Simulation summary

At the r2SCAN level, La2Zn [I4/mmm] shows a colour CIELAB (L*) of 85, a colour CIELAB (a*) of -4, a colour CIELAB (b*) of 1 and a colour CIELAB (C*) of 4.
At the r2SCAN level, Ca3NCl3 [P2_1/m] shows a formation energy of -2.2 eV per atom.
According to r2SCAN shifted to the HSE06 gap, LiYbO2 [I4_1/amd] has an onset of direct absorption at 1 per μm of 4.83 eV, a theoretical onset above band gap of 0.03 eV, an onset of direct absorption at 10 per μm of 5.18 eV, a direct absorption at 589 nm of 0.00 per μm and an efficiency of an ideal solar cell 0.5 μm thick by direct absorption of 0.0 %.
According to r2SCAN, Pt15AlSn4 [P4/mmm] has a formation energy of -0.5 eV per atom.
At the r2SCAN level, Ce2TaWN6 [P21/c] shows a sizes of spin moments (with spin-orbit coupling, Ce) of 0.08 μB.
According to r2SCAN+rVV10, C13H10BrClN2PdS [P-1] has a mean Bader basin volume (N) of 11.7 Å³, a mean Bader basin volume (H) of 6.7 Å³, a mean Bader basin volume (Pd) of 21.1 Å³, a mean Bader basin volume (C) of 10.2 Å³, a mean Bader basin volume (S) of 20.2 Å³ and a mean Bader basin volume (Br) of 38.0 Å³.
At the r2SCAN+U+rVV10 level, Fr2MoBr6 [Fm-3m] shows an electron density of states mass of 3.6 m_e, an effective density of conduction states at 300 K of 1.7e+20 per cm³, a distance to the next conduction band of its spin of 2.02 eV, a distance to the conduction bottom of the other spin of 1.37 eV, a hole mass of 3.3 m_e and a hole density of states mass of 4.1 m_e.
At the r2SCAN level, AuAlS2 [C2] shows a formation energy of -0.8 eV per atom.
According to r2SCAN+U, Ba3Cr2SbO9 [Ama2] has a Curie Weiss temperature of 420 K.
According to r2SCAN, LaNiPdSnSb [P4/nmm] has a reflectance (450 nm) of 39 %, a reflectance (550 nm) of 45 %, a reflectance (633 nm) of 43 % and a reflectance (650 nm) of 44 %.
According to r2SCAN, BaMg10Au2 [Fmmm] has a permittivity at 633 nm (ε1) of -19 and a permittivity at 633 nm (ε2) of 15.
According to r2SCAN, Ti4VSi3 [I4/mcm] has a bulk modulus of 162 GPa.
At the r2SCAN+rVV10 level, Ag2BiAlSe4 [Pmn2_1] shows an elastic constant (C11) of 101 GPa, an elastic constant (C12) of 46.1 GPa, an elastic constant (C13) of 45.1 GPa, an elastic constant (C22) of 44.7 GPa, an elastic constant (C23) of 22.0 GPa and an elastic constant (C33) of 58.7 GPa.
At the r2SCAN level, PdInSn [F-43m] shows a reflectance (450 nm) of 76 %, a reflectance (550 nm) of 64 %, a reflectance (633 nm) of 55 % and a reflectance (650 nm) of 53 %.
According to r2SCAN+rVV10, RaSeS2 [P-42_1m] has an electron mass (in the ab plane) of 0.68 m_e and an electron mass (along c) of 1.4 m_e.
According to r2SCAN+U+rVV10, RbNiRhCl6 [P312] has an electron density of states mass of 13 m_e, an effective density of conduction states at 300 K of 1.2e+21 per cm³, a distance to the next conduction band of its spin of 0.01 eV, a distance to the conduction bottom of the other spin of 0.02 eV, a hole mass of 10 m_e and a hole density of states mass of 12 m_e.
According to r2SCAN+rVV10, LaSe2S [Cmcm] has an elastic constant (C44) of 15.3 GPa, an elastic constant (C55) of 64.0 GPa and an elastic constant (C66) of 15.2 GPa.
At the r2SCAN level, Sc3IrSi3 [Pnma] shows a nearest neighbours (Ir–Si) of 2.38 Å, a nearest neighbours (Si–Si) of 2.41 Å and a nearest neighbours (Sc–Si) of 2.68 Å.
At the r2SCAN level, ScCuGa [P6_3/mmc] shows a formation energy of -0.5 eV per atom.
According to r2SCAN, Th2PtP2 [P63/mmc] has a states at Fermi level with spin-orbit coupling of 0.22 per eV per atom.
At the r2SCAN level, Ca3AlN3 [Cmce] shows an electron density of states mass of 1.6 m_e, an effective density of conduction states at 300 K of 5e+19 per cm³, a distance to the next conduction band of 0.30 eV, a hole mass of 1.7 m_e, a hole density of states mass of 2.6 m_e and an effective density of valence states at 300 K of 1e+20 per cm³.
At the r2SCAN shifted to the HSE06 gap level, Na3Rh2VS6 [C2/m] shows a refractive index at 589 nm (perpendicular to the ab plane) of 2.60, a refractive index at 589 nm (along b) of 3.25 and a refractive index at 589 nm (along a) of 3.26.
At the r2SCAN level, Sc6P2O [P2_1/c] shows a states at the Fermi level per eV per atom of its element (Sc 3d) of 1.03, a states at the Fermi level per eV per atom of its element (P 3p) of 0.070 and a states at the Fermi level per eV per atom of its element (O 2p) of 0.049.
According to r2SCAN+rVV10, C12H13CdNO6S2 [P2_1] has an elastic constant (C46) of -1.9 GPa.